First-principles data

| Formula | System | Method | Shortest Si-Rh distance (adsorbate Si, surface Rh) [Å] | Shortest H-Rh distance (adsorbate H, surface Rh) [Å] | Largest Si-H bond length inside the adsorbate [Å] | Longest Si–Si bond in the adsorbed species [Å] |
|---|---|---|---|---|---|---|
| Si3H8 adsorbed on Si-terminated MnP-type RhSi(011) (axes b < a < c) precovered with 8.8 Cl per nm² | 1.58 nm² cell | rev-vdW-DF2 | 2.54 | 1.64 | 1.76 | 2.39 |